Computed values

## Ga3Zr (I4/mmm, #139), Al_Ga (site 2 of 2), 16.7% Al doping
DFT-PBE results
density of states within about 0.4 eV of the Fermi energy: 0.320 states/eV per atom

## nickel (Ni) (Fm-3m, #225)
DFT-PBE results
density of states within about 0.4 eV of the Fermi energy: 1.491 states/eV per atom
spin polarisation of the electronic states near the Fermi level: -65.65 %
maximum spin magnetic moment on a single atom: 0.669 μ_B
experiment: ordered moment 0.6 μB (fcc, for Ni, 0 K, neutron diffraction)

## Ag3In2Sn (P4/mmm, #123), Hg_In, substituted fraction x = 1/8
DFT-PBEsol results
density of states within about 0.4 eV of the Fermi energy: 0.339 states/eV per atom

## HfPt2S5Te (Cm, #8)
PBE+D3(BJ) results
remark: doubtful
density of states within about 0.4 eV of the Fermi energy: 0.186 states/eV per atom

## ruthenium(IV) oxide (RuO2) (P4_2/mnm, #136), Bi_Ru, 25% Bi doping
AM05 results
density of states within about 0.4 eV of the Fermi energy: 0.643 states/eV per atom

## Nb3Rh (Pm-3n)
DFT-PBEsol results
density of states within about 0.4 eV of the Fermi energy: 0.889 states/eV per atom

## A15 AuTi3, Ag_Au, substituted fraction x = 1/8
DFT (LDA) results
density of states within about 0.4 eV of the Fermi energy: 1.183 states/eV per atom

## HfNb2Si4Ti (R3m, #160), neutral v_Si (next to 3 Hf and 3 Ti), 32-atom simulation cell
LAK results
density of states within about 0.4 eV of the Fermi energy: 0.546 states/eV per atom